Simulation summary

Ca5InAl5 (space group No. 187)
functional: DFT-r2SCAN
CIELAB lightness L*: 79
a* (CIELAB colour): 1
b* coordinate in CIELAB colour space: 0.00
C*: 2

ScZrPd2Sn2 (space group R3m)
functional: DFT-r2SCAN
Zr quadrupolar coupling magnitude: 2.69 MHz
position of the highest-frequency peak in the zirconium NQR spectrum: 0.806 MHz